Formula & Symmetry & Method & Result \\
\hline
LaNi$_4$Al & P-6m2 & DFT-r2SCAN & net spin moment 0.00 μ_B/atom \\
Ni$_8$Bi$_8$SI & P4 & r2SCAN+rVV10 & current spin polarisation (positive for majority spin) 0.0 %; root-mean-square band velocity at E$_F$ 3.22 10⁵ m/s; lowest Drude plasma frequency in any crystal direction 1.60 eV; resistivity–mean free path product 27.5 10⁻¹⁶ Ω m²; ρ × λ (best axis) 12.7 10⁻¹⁶ Ω m²; resistivity–mean free path product along the least favorable axis 65.8 10⁻¹⁶ Ω m² \\